DFT results

Q: What does r2SCAN give for paired Cu-on-Hg and Hg-on-Cu antisites in orthorhombic Cu2HgS4Si in Pmn21 (charge: 0)?
A: The energy to exchange two nearby atoms is 0.39 eV.

Task: estimate the r²SCAN+rVV10 result for the (010) facet of orthorhombic barium thiosilicate (Ba2SiS4) in Pnma (half a layer of S termination above Ba2SiS2).
Answer: surface energy 0.54 J/m2

Task: estimate the r²SCAN+U result for the (001) surface of Ba2CrO4 in Pnma (ending in Ba over 2 O).
Answer: filled surface states above valence top 0.23 eV and tensile surface stress averaged over directions 0.4 N/m

Q: What does r²SCAN+rVV10 give for the (0001) facet of trigonal GST-147 (Te termination above Sb, Te and Ge, from the bulk band edges)?
A: The ionization potential is 4.56 eV.

Q: What does r²SCAN with HSE06 band edges give for Ga on Sn's site in half-Heusler HfNiSn in F-43m (in the growth that favours it most)?
A: The formation energy with Fermi level in mid gap is 0.43 eV.

Task: estimate the r2SCAN result for a neutral rhodium-site vacancy (V_Rh) in tetragonal B2CNdRh2 in I4/mmm (Rh-rich growth conditions).
Answer: formation energy 1.80 eV

Task: estimate the HSE06 result for the silicon-titanium pair (Si_C–Ti_Si) in 4H-silicon carbide in P63mc (remark: another spin is within 0.1 eV).
Answer: net spin moment (charge +3) 1 μB

Q: What does HSE06 give for the boron-carbon pair (B_N–C_N) in hexagonal boron nitride (remark: B_N–C_N(+3) may not be converged)?
A: The transition level above valence band (+3/+1) is 0.06 eV and the transition level below conduction band (+3/+1) is 5.49 eV.

Q: What does r²SCAN with HSE06 band edges give for a cadmium-site vacancy (V_Cd) in orthorhombic CdS2Zn in Pna21 (remark: further charges may be stable)?
A: The transition level above valence band (-1/-2) is 1.20 eV and the transition level below conduction band (-1/-2) is 1.49 eV.

Q: What does r2SCAN give for the (110) facet of cubic Mn2S4Zn in Fd-3m (half a layer of S termination above Mn and, on the other side, half a layer of S termination above ZnMnS2)?
A: The mean surface energy is 0.74 J/m² and the mean tensile surface stress averaged over directions is -0.1 N/m.

Q: What does r²SCAN with HSE06 band edges give for interstitial O in kyawthuite (BiSbO4) in C2/c?
A: The transition level above valence band (+4/+2) is 0.21 eV, the transition level below conduction band (+4/+2) is 4.08 eV, the transition level above valence band (+2/+1) is 0.73 eV, the transition level below conduction band (+2/+1) is 3.56 eV, the transition level above valence band (+1/0) is 1.71 eV and the transition level below conduction band (+1/0) is 2.58 eV.

Task: estimate the HSE06 result for the (010) facet of orthorhombic CoCrF5 in Immm (F termination above CoCrF3, from the bulk band edges).
Answer: ionization potential 8.09 eV

Q: What does HSE06 give for the (100) facet of monoclinic Ba4Br2Si3 in P21/c (Br termination above Br, from the bulk band edges)?
A: The ionization potential is 4.00 eV.

Task: estimate the RPA+ on HSE06's orbitals result for interstitial molybdenum diffusion in zincblende zinc sulphide (charge state 0) (remark: At the highest saddle the closed shell isn't the lowest electronic state; If the spin changes on the way, to 4 unpaired electrons, the barrier in r2SCAN could be as low as 0.73 eV; If the spin changes on the way, to 4 unpaired electrons, the barrier in HSE06 could be as low as 0.77 eV; If the spin changes on the way, to 2 unpaired electrons, the barrier in r2SCAN in the smaller cell could be as low as 1.20 eV; this method missed its lab check).
Answer: migration barrier (in all three dimensions) 1.99 eV

Task: estimate the r2SCAN result for the (001) facet of tetragonal Ag2HgS4Si in I-42m (half a layer of Ag termination above 2 S).
Answer: surface energy 0.31 J/m2

Q: What does r2SCAN give for the (0001) facet of hexagonal B2LaRh3 in P6/mmm (half a layer of Rh termination above LaB2)?
A: The outer atoms move out from slab middle (Rh) is -0.49 Å.

Q: What does r2SCAN give for dilute-limit Mn incorporation in hexagonal PdPrZn in P-62m (remark: it replaces Zn; with a chemical potential of -0.44 eV for the replaced atom)?
A: The heat of solution from its element is 0.16 eV.

Task: estimate the r²SCAN with HSE06 band edges result for a zinc-site vacancy (V_Zn) in alpha-zinc metaphosphate in C2/c.
Answer: zero phonon line (electron capture at charge -1) 4.51 eV, relaxation energy (electron capture at charge -1) 1.52 eV, mean phonon energy (electron capture at charge -1) 106 meV, lower bound on the Huang Rhys factor (electron capture at charge -1) 14.4, classical barrier to nonradiative capture (electron capture at charge -1) 1.46 eV and emission peak if radiative (electron capture at charge -1) 2.98 eV

Task: estimate the r²SCAN+rVV10 result for orthorhombic Cd4Se3Te in Pmm2.
Answer: formation energy -0.67 eV/atom

Q: What does r2SCAN give for the (100) facet of lacunar spinel GaNb4S8 (4 S termination above 2 Nb)?
A: The work function is 5.01 eV.

Task: estimate the r²SCAN with HSE06 band edges result for a substitutional fluorine impurity at the oxygen site (F_O) in monoclinic Ba5Bi2O10 in Cc (4a site (0.45, 0.42, 0.37), in equilibrium with the host's decomposition products).
Answer: formation energy with Fermi level in mid gap -0.38 eV

Q: What does r²SCAN with HSE06 band edges give for an astatine interstitial (At_i) in triclinic At4GeO12 in P-1 (in equilibrium with the competing phases the host would decompose into)?
A: The formation energy with Fermi level at valence band top (charge +5) is -6.24 eV, the formation energy with Fermi level at valence band top (charge +4) is -5.08 eV, the formation energy with Fermi level at valence band top (charge +2) is -1.21 eV and the formation energy with Fermi level at valence band top (charge +1) is 0.63 eV.

Task: estimate the r²SCAN+rVV10 result for the (120) facet of α-beryllium bromide (Br termination above Be2Br2, from the bulk band edges).
Answer: ionization potential 7.30 eV

Task: estimate the r²SCAN with HSE06 band edges result for an oxygen-site vacancy (V_O) in PX-phase PTO (Wyckoff site 8h, x = 0.26, y = 0.55, z = 0).
Answer: emission width at 300 K (hole capture at charge +1) 0.55 eV

Task: estimate the r²SCAN with HSE06 band edges result for a sulfur-site vacancy (V_S) in cubic zirconium oxysulfide (remark: further charges may be stable).
Answer: emission width at 300 K (hole capture at charge +1) 0.48 eV

Task: estimate the r²SCAN+rVV10 with HSE06 band edges result for a mercury-site vacancy (V_Hg) in tetragonal AlCuHg2Se4 in I-4 (2c site (0, 0.5, 0.25), most favorable growth conditions for this defect).
Answer: formation energy with Fermi level in mid gap 0.99 eV

Q: What does r²SCAN with HSE06 band edges give for antisite oxygen on the sulfur sublattice (O_S) in orthorhombic Dy2OS2 in Pnma (Wyckoff 4c, x = 0.4, y = 0.25, z = 0.01)?
A: The emission width at 300 K (electron capture at charge +1) is 0.50 eV.

Task: estimate the PBE0 result for Y on Al's site next to Y on Al's site in alpha-Al2O3 in R-3c.
Answer: transition level above valence band (+2/+1) 0.57 eV, transition level above valence band (+1/0) 0.95 eV and transition level above valence band (0/-1) 8.26 eV

Q: What does r2SCAN give for the (201) facet of tetragonal Cu2Gd2In in P4/mbm (Cu termination above Gd)?
A: The outer atoms move out from slab middle (Cu) is -0.28 Å.

Task: estimate the HSE06 result for a substitutional nitrogen impurity at the oxygen site (N_O) in tetragonal Ag2CdO4 in I41/a.
Answer: transition level above valence band (0/-1) 2.02 eV and transition level below conduction band (0/-1) 0.13 eV

Q: What does HSE06 give for the (001) facet of monoclinic MnO5Se2 in C2/c (Se termination above O, from the bulk band edges)?
A: The ionization potential is 6.35 eV.

Q: What does r2SCAN give for the (100) facet of tetragonal CuIn2PS2 in I-4m2 (CuIn2PS2 termination above CuIn2PS2)?
A: The outer atoms move out from slab middle (Cu) is -0.53 Å, the outer atoms move out from slab middle (In) is -0.46 Å and the outer atoms move out from slab middle (P) is 0.34 Å.